DFT results

HSE06 with spin-orbit coupling run on Se3 Sr1 (Pc, monoclinic) finished: density-of-states mass of the n side's electrons = 1.28 mₑ, calculated excess of its least direct gap over that gap = 0.04 eV
HSE06 run on Cu3 In3 Se8 Si1 (P-4, tetragonal) finished: calculated least direct gap = 1.47 eV, density = 5.28 g/cm³, energy above competing phases = 12 meV/atom